We ran r2SCAN on r2SCAN+rVV10 geometries on a surface N atom (bonded to 3 Ga, and to Si of the adsorbate; 0.1 Å above the adsorbate-free surface's top heavy atom) beside reacted SiHMe3 (split into C2H7Si (on N) and CH3 (on Ga)) on bare GaN(10-10) surface (adsorption density 1.01 nm⁻²) (remark: other products may be lower) and found that its Bader atomic charge q(N) in the electronic ground state is -1.88 e and its final-state Bader charge of N, including the core-hole charge is -1.50 e.